First-principles data

We ran rev-vdW-DF2 on MgGeO2 (P4mm) (at 6 GPa) (remark: doubtful) and found that its conduction-band effective mass is 0.86 m₀.
When GaAlN2 (I41/amd) is calculated with MACE-MPA-0 (machine-learned potential), the E_form is -0.62 eV atom⁻¹.